Calculations on RuO4 adsorbed on a full inhibitor layer of acetylacetone (enol) (bound by Hacac → C5H7O2* + ½ H2; 2.5 per nm²), less one molecule per cell, on bare Ru(0001) (1.57 nm² cell, gas at 10 Pa) with transition-state theory on optB88-vdW//r²SCAN+rVV10 (remark: not checked against measurements; with estimated vibrations) yield a common logarithm of the fraction of sites occupied by the intact molecule at equilibrium at 250 °C, disregarding reactions of 0.0. With transition-state theory on r²SCAN+rVV10, we obtain for trichloro(cyclopentadienyl)hafnium adsorbed on amorphous TiO$_2$ surface with an OH density of 4.1 nm⁻² (cell footprint 1.46 nm², gas pressure set to 10 Pa) (remark: not checked against measurements; one patch of a glass that a learned potential made) a common logarithm of the fraction of sites occupied by the intact molecule at equilibrium at 250 °C, disregarding reactions of 0.0. With transition-state theory on rev-vdW-DF2//r²SCAN+rVV10, we obtain for tetrakis(dimethylamido)hafnium adsorbed on a full inhibitor layer of bis(dimethylamino)dimethylsilane (bound by SiMe2(NMe2)2 → SiC4H12N* + C2H6N*; 1.3 per nm²) on pristine W(110) (cell footprint 1.48 nm², gas pressure set to 10 Pa) (remark: not checked against measurements; with estimated vibrations) a common logarithm of the fraction of sites occupied by the intact molecule at equilibrium at 250 °C, disregarding reactions of -9.9. With transition-state theory on r²SCAN+rVV10, we obtain for MoOCl4 adsorbed on a full inhibitor layer of bis(dimethylamino)dimethylsilane (bound by SiMe2(NMe2)2 + H* → SiC4H12N* + C2H7N; 1.8 per nm²), less one molecule per cell, on amorphous Al$_2$O$_3$ surface with an OH density of 7.2 nm⁻² (cell footprint 1.11 nm², gas pressure set to 10 Pa) (remark: not checked against measurements; one patch of a glass that a learned potential made; the slab has a lower form; with estimated vibrations) a common logarithm of the fraction of sites occupied by the intact molecule at equilibrium at 400 °C, disregarding reactions of -5.8. Calculations on tetrakis(dimethylamido)hafnium adsorbed on a full inhibitor layer of bis(dimethylamino)dimethylsilane (bound by SiMe2(NMe2)2 + H* → SiC4H12N* + C2H7N; 1.7 per nm²), less one molecule per cell, on amorphous HfO$_2$ surface with an OH density of 6.7 nm⁻² (cell footprint 1.19 nm², gas pressure set to 10 Pa) with transition-state theory on r²SCAN+rVV10 (remark: not checked against measurements; one patch of a glass that a learned potential made; with estimated vibrations) yield a common logarithm of the fraction of sites occupied by the intact molecule at equilibrium at 250 °C, disregarding reactions of -2.1. With transition-state theory on r²SCAN+rVV10, we obtain for MoO2Cl2 adsorbed on a full inhibitor layer of C6H6 (bound by C6H6 → C6H5* + ½ H2; 2.6 per nm²) on pristine Mo(110) (cell footprint 1.54 nm², gas pressure set to 10 Pa) (remark: not checked against measurements; it binds more strongly between the inhibitors; with estimated vibrations) a common logarithm of the fraction of sites occupied by the intact molecule at equilibrium at 400 °C, disregarding reactions of -2.6. With transition-state theory on rev-vdW-DF2//r²SCAN+rVV10, we obtain for bis(ethylcyclopentadienyl)ruthenium adsorbed on a full inhibitor layer of HCOOH (bound by HCOOH + OH* → CHO2* + H2O; 1.4 per nm²), less one molecule per cell, on methylated a-SiO$_2$ representing SiOCH, with surface densities of 2.8 nm⁻² for Si-CH$_3$ and 1.4 nm⁻² for OH (cell footprint 1.45 nm², gas pressure set to 10 Pa) (remark: not checked against measurements; one patch of a glass that a learned potential made; the slab may have a lower form; with estimated vibrations) a common logarithm of the fraction of sites occupied by the intact molecule at equilibrium at 250 °C, disregarding reactions of -9.5. Calculations on butanal adsorbed on bare TiN(100) slab (cell footprint 1.16 nm², gas pressure set to 10 Pa) with transition-state theory on rev-vdW-DF2//r²SCAN+rVV10 (remark: not checked against measurements) yield a common logarithm of the fraction of sites occupied by the intact molecule at equilibrium at 250 °C, disregarding reactions of -3.3. With transition-state theory on ωB97M-V//r²SCAN+rVV10, we obtain for bis(diethylamino)silane adsorbed on a-Si$_3$N$_4$ surface bearing 4.3 NH$_2$ groups and 4.3 NH groups per nm² (cell footprint 2.33 nm², gas pressure set to 10 Pa) (remark: not checked against measurements; one patch of a glass that a learned potential made; the slab has a lower form) a common logarithm of the fraction of sites occupied by the intact molecule at equilibrium at 250 °C, disregarding reactions of -5.9. Calculations on tricarbonyl(cycloheptatriene)molybdenum adsorbed on AlN(0001) with 75% of the surface Al atoms bearing NH$_2$ and 25% bearing NH$_3$ (cell footprint 1.00 nm², gas pressure set to 10 Pa) with transition-state theory on optB88-vdW//r²SCAN+rVV10 (remark: not checked against measurements; the polar slab has an unscreened field) yield a common logarithm of the fraction of sites occupied by the intact molecule at equilibrium at 250 °C, disregarding reactions of -6.7. Calculations on RuO4 adsorbed on a full inhibitor layer of benzotriazole (bound by benzotriazole → C6H4N3* + ½ H2; 4.7 per nm²) on pristine Cu(111) (cell footprint 1.48 nm², gas pressure set to 10 Pa) with transition-state theory on r²SCAN+rVV10 (remark: not checked against measurements; it binds more strongly between the inhibitors; the adsorbed precursor is ionized, so this holds only at about one per cell; with estimated vibrations) yield a common logarithm of the fraction of sites occupied by the intact molecule at equilibrium at 250 °C, disregarding reactions of -5.0.